Computed values

ordered Mg0.5Cd0.5Se (space group #33), temperature: 300, bands: hse06, carriers: holes, doping: 19; perturbation theory (r2SCAN); AMSET input high-frequency relative permittivity: 5.1
Sr2LaCu4O8 (space group #65), (061) facet; DFT-r2SCAN; workfunction: 4.96 eV
Ge4SiS6 (space group #9); DD-r2SCANH with spin-orbit coupling; calculated bandgap energy: 2.39 eV
ordered CdTe0.75Se0.25 (space group #215); r2SCAN+rVV10; κL along a at 300 K (BTE, r2SCAN): 3.36 W/(m K); BTE-calculated b-direction phonon thermal conductivity κph at 300 K in r2SCAN: 3.36 W/(m K); κph ∥ c (300 K, BTE, r2SCAN): 3.36 W/(m K); MFP below which phonons contribute 50% of κ_lat at 300 K (r²SCAN, BTE): 85.7 nm; average LTC at 300 K excluding isotope scattering, from r2SCAN Boltzmann transport calculations: 3.39 W/(m K); Γ_4ph/Γ_total of heat-carrying phonons at 300 K (r2SCAN, BTE): 30.7 %
CdGaPS (space group #160); DFT-HSE06; calculated bandgap energy: 2.13 eV
Lu3Se2S2 (space group #12); r2SCAN+rVV10; incompressibility: 62 GPa
Cd2SeS (space group P3m1); strained cells' stresses (r2SCAN); longitudinal elastic modulus (AMSET input): 76 GPa
InNb3O9 (space group #9); DFT-r2SCAN; volume: 12.3 Å³/atom